{"compound": "orthorhombic lanthanum yttrium oxide LaYO3", "space_group": "Ibca", "method": "DFT (r2SCAN)", "energy of formation [eV/atom]": -3.75}
{"compound": "monoclinic VSi2O6", "space_group": "C2/c", "method": "r²SCAN+U", "energy of formation [eV/atom]": -2.84}
{"compound": "V3PdSb3", "space_group": "Ama2", "method": "r²SCAN+rVV10", "energy of formation [eV/atom]": -0.25}
{"compound": "beta-HgS", "space_group": "F-43m", "experimental value": "formation enthalpy = -0.28 eV/atom (β, cubic)", "method": "r²SCAN+rVV10", "energy of formation [eV/atom]": -0.20}
{"compound": "orthorhombic Ti2VSiP5", "space_group": "Pmmn", "method": "r²SCAN+rVV10", "energy of formation [eV/atom]": -0.77}
{"compound": "monoclinic Ni-Pd-Au compound NiPd3Au6", "space_group": "C2/m", "method": "DFT (r2SCAN)", "energy of formation [eV/atom]": -0.05}
{"compound": "hexagonal ScAlCO", "space_group": "P6_3mc", "method": "DFT (r2SCAN)", "energy of formation [eV/atom]": -1.94}
{"compound": "ScV2O6", "space_group": "Cm", "method": "hybrid DFT (HSE06)", "energy of formation [eV/atom]": -2.84}
{"compound": "triclinic Cu2PF", "space_group": "P-1", "method": "r²SCAN+rVV10", "energy of formation [eV/atom]": -0.84}
{"compound": "monoclinic tin tantalum oxide Sn2TaO6", "space_group": "P2/c", "method": "r²SCAN+rVV10", "energy of formation [eV/atom]": -2.32}
{"compound": "KBaMnFeVO5(PO4)", "space_group": "C2/m", "method": "r²SCAN+U", "energy of formation [eV/atom]": -2.48}
{"compound": "rhombohedral Bi2Sn3Te2S4", "space_group": "R-3m", "method": "r²SCAN+rVV10", "energy of formation [eV/atom]": -0.38}